Simulation summary

| Compound | Space group | Case | Method | Remark | Result |
|---|---|---|---|---|---|
| F at a subsurface interstitial site of the Co/Si-terminated CoSi(100) surface | - | most stable subsurface site within 2.15 Å of the surface, 1.3 F per nm² | BEEF-vdW on rescaled rev-vdW-DF2 geometries | the same calculation in rev-vdW-DF2 missed its lab check on pure metals | E − E(F on surface) 5.26 eV |
| a-InGaZnO (In:Ga:Zn = 2:1:3) | - | O atom (neighbours In at 2.07 Å (which has 5 O), In at 2.12 Å (4 O), In at 2.16 Å (5 O); 2.63 Å from the defect) at interstitial H (charge -1; as H on metal; nearest metals Ga at 1.6 Å, In at 2.1 Å, In at 2.9 Å, Zn at 3.4 Å and Ga at 3.7 Å) | LAK on r2SCAN geometries | such values missed their lab check; a learned potential made the glass; usually not the lowest form at this charge; includes a lasting rearrangement of the glass | ¹⁷O quadrupole coupling C_Q (eQV_zz/h) 5.09 MHz; η (EFG) 0.63 |
| organosilicate glass (SiCOH) with one methyl group to each Si (modelled as Si22C22O33H66) | - | reaction Si-CH3 + HBr → Si-Br + CH4 of one molecule with one Si-CH3 bond, at one 1.85 Å bond picked for a low product, with the attacked Si bonded to 2 O and 2 C, and the leaving C to 3 H and 1 Si at angles of 111°, 111° and 112° to the bond | r2SCAN+rVV10 | this method missed its lab check on reaction energies; the glass is a bond-switching model | final-state energy relative to the free reactant molecule and pristine glass (by-product in the gas phase, negative if exoergic) -1.20 eV |
| (100) face of silicon, 2×1 reconstructed and covered with one hydrogen per dimer atom, after 0.8 hydrogen atoms per square nanometer are swapped for iodine | - | recoil ejection of I from the surface, 4.331 eV primary knock-on atom I in the topmost position, 1 I–Si bond to the slab, directed along the normal toward vacuum, 1.18 nm² cell, 0 K, one simulation | r2SCAN molecular dynamics | - | normal component of the I kinetic energy after 20.59 fs 3.72 eV; normal component of the I kinetic energy after 42.59 fs 2.79 eV; normal component of the I kinetic energy after 71.19 fs 1.79 eV; normal component of the I kinetic energy after 104.19 fs 1.05 eV; normal component of the I kinetic energy after 148.19 fs 0.68 eV |
| one Nb atom on free-standing monolayer 1H-WS2 with two neighbouring S vacancies in the upper face | - | where it lands from above | r2SCAN+rVV10 | this method missed its lab check | z − z_mid, with z_mid the mid-plane of the sheet 1.94 angstrom |
| cubic yttria | Ia-3 | Si-N pair (Si_Y–N_O), ground-state structure at each charge state q | DFT-HSE06 | its two charges lie on unlike sites or axes; not checked against measurements | thermodynamic transition level ε(0/-2) relative to the valence band maximum at a hydrostatic volumetric strain of -1.5% 5.022 eV; thermodynamic transition level ε(0/-2) relative to the valence band maximum at a hydrostatic volumetric strain of +1.5% 4.809 eV; charge transition level ε(0/-2) relative to the VBM at -2% biaxial strain in the (001) plane, most favorable defect orientation 5.041 eV; charge transition level ε(0/-2) relative to the VBM at +2% biaxial strain in the (001) plane, most favorable defect orientation 4.756 eV; CTL (0/-2) from the valence band edge at -1% strain, [110] uniaxial loading, most favourable orientation 4.911 eV; CTL (0/-2) from the valence band edge at +1% strain, [110] uniaxial loading, most favourable orientation 4.861 eV |
| the aqueous cleavage of the Si-H bond of SiH-H on an edge of a ten-atom cage cut from silicon and capped with H, as on a (100) face (a cluster model of silicon) by NH2O⁻ | - | 3 further explicit waters, etchant at 1 mol/L, associative path | ωB97M-V/SMD//B3LYP-D4 | this method missed its lab check | electronic energy of the pre-reaction complex with respect to the separated reactants -30.6 kJ mol⁻¹; electronic energy of the Si–O bond-forming first transition state with respect to the separated reactants -42.7 kJ mol⁻¹; electronic energy of the adduct intermediate relative to the separated reactants -58.9 kJ mol⁻¹; electronic energy of transition state 2, where the silicon–hydrogen bond breaks and hydrogen is transferred, relative to infinitely separated reactants 8.8 kJ mol⁻¹; electronic energy of the exit-channel complex relative to the separated-reactant asymptote -99.1 kJ mol⁻¹ |
| Q³ α-cristobalite SiO2(101) surface (4.9 SiOH nm⁻²) | - | band of the antisymmetric C-H stretch of CH3 bonded to Si (6 modes per cell) at the reacting site before the step O-SiMe3* + InMe3 → O-InMe2* + SiMe4 (earlier: SiMe3(NMe2) binds at O-H and loses NMe2 as HNMe2), 1.6 nm² per periodic cell | rev-vdW-DF2 | such values missed their lab check in r2SCAN+rVV10 | ω_harm (intensity-weighted mean) 3010 cm^-1 |